formula; system; method; remark; ΔE_diss(0 K) [eV]
dissociation of IrI(CO)3 into Ir(CO)3 and I in the gas phase; -; PBE0-D3(BJ)//ωB97X-D3(BJ); not checked against measurements; 2.99
the gas-phase dissociation InMeF → InMe + F; -; r²SCAN-D4//ωB97X-D3(BJ); not checked against measurements; 3.87
gas-phase dissociation CHF2CHF → CHF=CHF + F; parent molecule: 1,2,2-trifluoroethyl radical; r²SCAN-D4//ωB97X-D3(BJ); not checked against measurements; 2.62
gas-phase dissociation AlMeCl2 → AlCl2 + CH3; -; ωB97M-V//ωB97X-D3(BJ); not checked against measurements; 3.66
the gas-phase dissociation SiF2(NH3) → SiF(NH3) + F; -; PBE0-D3(BJ)//ωB97X-D3(BJ); not checked against measurements; 6.25
gas-phase dissociation CoCp(NH3) → CoCp + NH3; -; ωB97M-V//ωB97X-D3(BJ); not checked against measurements; 1.29
gas-phase dissociation SiMe2(NEt2) → SiMe(NEt2) + CH3; -; B2GP-PLYP-D3(BJ)//ωB97X-D3(BJ); not checked against measurements; 2.02
the gas-phase dissociation GaMe(NiPr2) → Ga(NiPr2) + CH3; -; r²SCAN-D4//ωB97X-D3(BJ); not checked against measurements; 1.01
dissociation of SnCl3(NH2) into SnCl2(NH2) and Cl in the gas phase; -; CCSD(T)//ωB97X-D3(BJ); not checked against measurements; 3.64
the gas-phase dissociation CF2=CH → CF2 + CH; parent molecule: 2,2-difluorovinyl radical; CCSD(T)//ωB97X-D3(BJ); not checked against measurements; 4.78
the gas-phase dissociation TiF2(NH2) → TiF2 + NH2; -; PBE0-D3(BJ)//ωB97X-D3(BJ); not checked against measurements; 4.02
the gas-phase dissociation Ni(EtCp)H → NiH + EtCp; -; r²SCAN-D4//ωB97X-D3(BJ); not checked against measurements; 3.04
gas-phase dissociation Cu(thd) → Cu + thd; thd: 2,2,6,6-tetramethyl-3,5-heptanedionato; B2GP-PLYP-D3(BJ)//ωB97X-D3(BJ); not checked against measurements; 3.58
dissociation of RuH2Cl into RuHCl and H in the gas phase; -; PBE0-D3(BJ)//ωB97X-D3(BJ); "not checked against measurements; a species has a lower, rearranged form; a ground state's spin is unsure"; 2.40
the gas-phase dissociation TaCl2 → TaCl + Cl; -; r²SCAN-D4//ωB97X-D3(BJ); "not checked against measurements; includes a large, rough spin-orbit shift; a ground state's spin is unsure"; 5.45
gas-phase dissociation HfCl2(NMe2) → HfCl(NMe2) + Cl; -; B2GP-PLYP-D3(BJ)//ωB97X-D3(BJ); "not checked against measurements; the spin-orbit correction may lower a closed shell slightly too much"; 5.21
gas-phase dissociation GaEtCl2 → GaEtCl + Cl; -; B2GP-PLYP-D3(BJ)//ωB97X-D3(BJ); not checked against measurements; 4.34
gas-phase dissociation Sc(OMe)2 → Sc(OMe) + OCH3; -; r²SCAN-D4//ωB97X-D3(BJ); not checked against measurements; 4.63
gas-phase dissociation PCl2(NHMe) → PCl2 + NHMe; -; r²SCAN-D4//ωB97X-D3(BJ); not checked against measurements; 3.03
the gas-phase dissociation Al(nPr)Cl2 → Al(nPr)Cl + Cl; -; CCSD(T)//ωB97X-D3(BJ); not checked against measurements; 5.10
H2NCH2CH2NH2(g) dissociating to NH2CH2CH2(g) and NH2(g); parent molecule: ethylenediamine; r²SCAN-D4//ωB97X-D3(BJ); not checked against measurements; 3.30
gas-phase dissociation Zr(NMe2)(OH)2 → Zr(OH)2 + NMe2; -; r²SCAN-D4//ωB97X-D3(BJ); "not checked against measurements; a ground state's spin is unsure"; 3.87
gas-phase dissociation TaO(OMe)2 → Ta(OMe)2 + O; -; B2GP-PLYP-D3(BJ)//ωB97X-D3(BJ); "not checked against measurements; a ground state's spin is unsure"; 7.79
dissociation of MoH2 into MoH and H in the gas phase; -; B2GP-PLYP-D3(BJ)//ωB97X-D3(BJ); not checked against measurements; 2.35
gas-phase dissociation C2F5CH=CH2 → CH2CHCF2 + CF3; parent molecule: 3,3,4,4,4-pentafluoro-1-butene; ωB97M-V//ωB97X-D3(BJ); not checked against measurements; 3.60
InF3(CO)(g) dissociating to InF3(g) and CO(g); -; ωB97M-V//ωB97X-D3(BJ); not checked against measurements; 0.47
gas-phase dissociation ZnEt(nBu) → Zn(nBu) + C2H5; -; PBE0-D3(BJ)//ωB97X-D3(BJ); not checked against measurements; 2.71
gas-phase dissociation InCl2(OEt) → InCl(OEt) + Cl; -; r²SCAN-D4//ωB97X-D3(BJ); not checked against measurements; 3.62
the gas-phase dissociation CCl2BrI → CClBrI + Cl; -; ωB97M-V//ωB97X-D3(BJ); not checked against measurements; 2.91
the gas-phase dissociation TaCl4Br → TaCl3Br + Cl; -; r²SCAN-D4//ωB97X-D3(BJ); not checked against measurements; 3.75
the gas-phase dissociation InMe(tBu) → In(tBu) + CH3; -; CCSD(T)//ωB97X-D3(BJ); not checked against measurements; 1.13
the gas-phase dissociation Ba(OH) → Ba + OH; -; PBE0-D3(BJ)//ωB97X-D3(BJ); not checked against measurements; 4.53